Ca2Sn3 [Cmce], Mössbauer hyperfine parameters of 119Sn; r2SCAN; average isomer shift relative to CaSnO3 or SnO2: 2.21 mm/s